Computed values

gaseous MnBr(CO)5⁻, doublet, anion of: bromopentacarbonylmanganese by ωB97X-D3(BJ) -> Mn partial atomic charge (Hirshfeld) -0.11 e, Br partial atomic charge (Hirshfeld) -0.53 e, min. signed Hirshfeld charge on one CO ligand -0.14 e, highest net charge on an individual carbonyl ligand from Hirshfeld population analysis -0.05 e, Hirshfeld spin density on Mn 0.53, Hirshfeld spin density on Br 0.22
amorphous In-Ga-Zn-O (In:Ga:Zn = 2:1:1), In atom (bonded to 4 O at 2.01 to 2.19 Å), quenched structure 7, no defects by r2SCAN (remark: such values missed their lab check, which had only other elements; a learned potential made the glass) -> ¹¹⁵In nuclear quadrupole coupling constant (C_Q) 348 MHz, asymmetry parameter η of the electric field gradient tensor 0.86
reaction Ti(CH3CH(CH3)O)(CH3C(CH3)O)* → Ti(CH3CH(CH3)O)* + CH3C(CH3)O* on Al-terminated γ-TiAl(110) by RPBE//rev-vdW-DF2 (remark: may include the slab's own magnetism) -> reaction barrier measured from the adsorbed reactant 1.78 eV
I(ads) as an atomic adsorbate on Al-terminated RuAl(100) by RPBE//rev-vdW-DF2 (remark: the same calculation in rev-vdW-DF2 missed its lab check) -> binding energy to the surface (negative if bound) -2.76 eV, E_form using HI gas and H2 gas as references -1.73 eV
aqueous-phase conversion of [MoO2F3(H2O)]⁻ to [MoO2F3(OH)]²⁻ with release of H⁺ by ωB97M-V/C-PCM//B3LYP-D4 with no outer waters and a literature proton hydration energy (remark: the same calculation in ωB97M-V/SMD missed its lab check) -> pK_a at 25 °C 10.9
hydroxylated α-Al2O3(0001) surface with 15.3 bridging OH groups per nm², surface O atom (bonded to H and 2 Al, and to Zr of the adsorbate; donating 2 H bonds to O; level with the adsorbate-free surface's top heavy atom; one of 2 alike) beside the adsorbed product of the step O-H* + ZrCl4 → O-ZrCl3* + HCl, coverage 0.73 × 10¹⁴ cm⁻² by r2SCAN+rVV10 (remark: the product may have lower forms) -> oxygen–hydrogen bond length 0.98 Å, shortest O–Al bond length 1.86 Å, d_max(O–Al) 2.06 Å, O–Zr bond length to the adsorbate 2.29 Å, minimum d(H···A) for hydrogen bonds donated to O 2.02 Å
pristine Ru(0001) compared to a-Ta2O5 with a surface OH density of 4.7 per nm², initial uptake of RuO4 with no inhibitor, precursor pressure of 10 Pa by transition-state theory on rev-vdW-DF2//r2SCAN+rVV10 (no better than guessing on published processes) (remark: this method missed its lab check on sticking probabilities; first steps on ideal surfaces, not a film's selectivity; one patch of a glass that a learned potential made; the limits are for a further step that takes 1 s or no time; the slab has a lower form; this approach missed its lab check on selectivity; uptake on Ru(0001) may be too high; uptake on Ta2O5 may be too low) -> lower bound on log10 of the ratio of uptake rates, Ru(0001) to Ta2O5, at 150 °C 15.0, lower bound on log10 of the ratio of uptake rates, Ru(0001) to Ta2O5, at 250 °C 13.1, lower bound on log10 of the ratio of uptake rates, Ru(0001) to Ta2O5, at 350 °C 11.7, upper limit of log10 of the uptake rate on Ru(0001) over that on Ta2O5 at 150 °C 24.7, upper limit of log10 of the uptake rate on Ru(0001) over that on Ta2O5 at 250 °C 23.3, upper limit of log10 of the uptake rate on Ru(0001) over that on Ta2O5 at 350 °C 22.4
aluminum incorporated in place of titanium in an orthorhombic Hf0.5Zr0.5O2 thin-film stack contacted on both sides by TiN(111), 6.3×10¹³ cm⁻² in the electrode's outermost atomic plane at interface 1, on a site with bonds to 3 N, 1 O and 1 Zr by LAK (remark: one site in one model; includes another atom's leaving its site; unstable Bader basins) -> QTAIM atomic charge of Al 0.14 e
nitrogen substituting for oxygen in amorphous indium gallium zinc oxide (In:Ga:Zn = 5:1:3), on a threefold-coordinated O site with Zn (1.91, 1.99 Å) and In (2.25 Å) neighbors in the pristine host by HSE06 (remark: a learned potential made the glass; not checked against measurements, and a related check on crystals missed; a single hole may be bound too weakly; one site in one model) -> donor ionization energy (+1/0) 0.14 eV, (0/-1) thermodynamic transition level below the conduction band edge 0.65 eV, (+1/0) thermodynamic transition level above the valence band edge 1.76 eV, acceptor ionization energy (0/-1) 1.25 eV
Ni_5/m-HfO2(-111) (clean surface), unreacted with the surface by PBEsol (remark: the same calculation in r2SCAN+rVV10 missed its lab check) -> energy of the heaped or upright form less the flat-lying form -0.81 eV
amorphous Ga-Zn oxide (Ga:Zn = 2:1), Ga atom (neighbours O at 1.89, 1.89 and 1.91 Å; nearest metal Ga at 2.78 Å; 1.73 Å from the defect) with the most spin in its sphere at an O vacancy (charge +1; the missing O was bonded to 2 Ga and 1 Zn; nearest metals Zn at 1.6 Å, Ga at 1.7 Å, Ga at 2.7 Å, Ga at 3.2 Å and Ga at 3.5 Å) by HSE06 on r2SCAN geometries (remark: a learned potential made the glass; this form is never the stable one in HSE06) -> s-orbital spin population in the atom's PAW sphere 0.126 electrons, p-electron spin moment of the atom within its PAW sphere 0.123 electrons, d-orbital spin population in the atom's PAW sphere 0.006 electrons
amorphous In-Ga-Zn-O (In:Ga:Zn = 3:1:1), In atom (with a share of the trapped electrons; neighbours O at 2.18, 2.19, 2.25, 2.26 and 2.63 Å; nearest metal In at 2.81 Å; 2.8 Å from the defect) at interstitial H (charge -1; as a hydroxyl; nearest metals In at 2.5 Å, Zn at 2.7 Å, In at 2.7 Å, In at 2.8 Å and In at 3.1 Å) by r2SCAN ΔSCF (remark: not checked against measurements; a learned potential made the glass; it may ionize in a larger cell; metals trap two of the electrons, and in HSE06 such forms are almost never as stable as charge +1; includes a lasting rearrangement of the glass; without the cell's charged background, about 0.2 eV higher per unit of positive charge) -> ΔBE(In 3d) relative to the In mean in the defect-free film -0.39 eV
bare (110) face of molybdenum, reaction Mo(CO)6 → Mo(CO)5* + CO* at a full inhibitor layer of 1-hexyne (bound by BuCCH → C6H9* + ½ H2; 5.9 per nm²), supercell area 1.54 nm², p_gas = 10 Pa by transition-state theory on optB88-vdW//r2SCAN+rVV10 (remark: not checked against measurements; from a constrained structure, not a true saddle; the final products' energy is unknown; with estimated vibrations) -> base-10 logarithm of the per-site net rate in s⁻¹ at 150 °C, assuming no competing reactions -64.3, base-10 logarithm of the per-site net rate in s⁻¹ at 250 °C, assuming no competing reactions -52.7, base-10 logarithm of the per-site net rate in s⁻¹ at 350 °C, assuming no competing reactions -44.8
amorphous InGaZnO4 quenched at 270 K/ps, Zn atom (bonded to 4 O; 2.63 Å from the defect) at an O vacancy holding one H (charge +1; as H on metal; the missing O was bonded to 1 In, 1 Ga and 2 Zn; nearest metals Ga at 1.9 Å, Zn at 2.0 Å, In at 2.1 Å, Zn at 2.6 Å and Ga at 3.5 Å) by r2SCAN (remark: not checked against measurements; a learned potential made the glass; without the cell's charged background, about 0.2 eV higher per unit of positive charge; with the core hole its sign may differ) -> Zn 1s binding energy shift without final-state effects, relative to the Zn average in the defect-free film 0.14 eV, ΔEB(Zn 1s, initial state) with respect to the same site in the defect-free cell 0.26 eV
N_O in the Pt(111)/a-Al2O3/Pt(111) stack, interface 1, 1.1 Å from the electrode's outermost plane, site bonded to 2 Al and 1 Pt, 9.9×10¹³ /cm² by HSE06 (remark: one site in one model; the defect moves or rebonds away from this site; includes a wider rearrangement of the stack; its own relaxation would lower it; run without spin; not checked against measurements) -> defect formation energy for electrons exchanged with the electrode Fermi level, with respect to N2 and O2 molecules 3.64 eV
self-trapped holes (peroxide, charge state +2) in amorphous In-Ga-O (In:Ga = 3:1), in a few-Å radius around an O site at the VB edge, original nearest neighbors Ga 1.90 Å, In 2.13 Å, In 2.18 Å by HISS (remark: a learned potential made the glass; not checked against measurements, and a related check on crystals missed; a single hole may be bound too weakly; one site in one model; includes a lasting rearrangement of the glass) -> effective correlation energy U -0.66 eV
zinc-blende GaAs (space group No. 216), hydrogen interstitial complexed with the arsenic vacancy, charge -1, spin 1/2, about C1 symmetry, nucleus: Ga with 1 H at 1.58 Å and 3 As at 2.44 to 2.47 Å, 3.92 Å from the atom with the most spin by HSE06 (remark: this charge is never the stable one; the isotropic part lacks core polarization) -> smallest-magnitude principal value of the ⁶⁹Ga hyperfine tensor 116 MHz, intermediate-magnitude principal value of the ⁶⁹Ga hyperfine tensor 117 MHz, principal value of A(⁶⁹Ga) with the greatest magnitude 139 MHz
adsorbed K atom (K_ad) on free-standing monolayer 1T-HfS2 by r2SCAN+rVV10 -> lowest-energy charge state for a mid-gap Fermi level 1 e
fluorinated m-ZrO2(-111) with 18.0 F/nm², reaction Zr(acac)3* + F* + Hacac(g) → Zr(acac)4* + HF(g) at a top Zr atom (originally bonded to already come out onto the surface, 6.4 Å from its site, and has 6 F), 1.33 nm² cell of a rebuilt version of the surface by HSE06-D3(BJ)//r2SCAN+rVV10 (remark: not checked against measurements; a state may be metastable; crowded by its periodic images; includes a rearrangement of the surface; the surface has many rebuilt forms, and lower ones may exist; the surface is metastable, as it has a lower form) -> reaction energy of ligand uptake 0.58 eV
TiSi2 (space group No. 63), substitutional cobalt impurity at the titanium site by r2SCAN + defect scattering theory (remark: not checked against measurements) -> Tr(Δρ0)/(3c) (c → 0) 121 μΩ cm per at.%, specific residual resistivity along the a axis (dilute limit) 92.0 μΩ cm per at.%, specific residual resistivity along the b axis (dilute limit) 206 μΩ cm per at.%, Δρ0,c per at.% in the dilute limit 65.0 μΩ cm per at.%
amorphous oxide of In and Zn in the atomic ratio 1:2, Zn atom (neighbours O at 1.90, 1.96 and 1.99 Å; nearest metal Zn at 2.79 Å; 1.69 Å from the defect) at an O vacancy (charge +1; the missing O was bonded to 1 In and 3 Zn; nearest metals Zn at 1.7 Å, In at 1.8 Å, Zn at 2.2 Å, Zn at 2.7 Å and In at 3.2 Å) by LAK on r2SCAN geometries (remark: a learned potential made the glass; it may ionize in a larger cell; this form is never the stable one in HSE06) -> s-orbital spin population in the atom's PAW sphere 0.047 electrons, p-electron spin moment of the atom within its PAW sphere 0.047 electrons, d-orbital spin population in the atom's PAW sphere 0.006 electrons
amorphous In-Ga-Zn-O (In:Ga:Zn = 3:1:2), Zn atom (bonded to 4 O; 3.60 Å from the defect) at interstitial H (charge +1; as a hydroxyl; nearest metals Zn at 2.3 Å, Zn at 2.3 Å, In at 2.6 Å, In at 2.9 Å and In at 3.0 Å) by HSE06 on r2SCAN geometries (remark: such values missed their lab check; a learned potential made the glass) -> ⁶⁷Zn NQCC (C_Q) 23.0 MHz
[Al(C3H2O4)(H2O)4]+ (solvent: water), octahedral, singlet, ligand bound by 2 carboxyl O; ligand, in any protonation state: malonate by B3LYP-D4/C-PCM with no outer waters -> d(O–H) of the most positively charged hydrogen 0.972 Å, zero-point vibrational energy 412.0 kJ/mol, ligancy of Al 6
TS1 for Ga–N cleavage by HF in the GaN cluster model Ga(OH)2(H2O)-NHGa(OH)2(H2O) in aqueous solution, 3 further explicit waters, etchant at 1 mol/L, a path on which the metal first binds the new group; at this point: Ga-F forms and H transfer by ωB97M-V/SMD//B3LYP-D4 -> Wiberg bond order between the central Ga and the leaving N 0.54, intrinsic atomic orbital partial charge on the central gallium atom 1.35 e, charge of the departing N atom in the intrinsic atomic orbital basis -0.95 e, Wiberg index of the developing Ga···F bond 0.09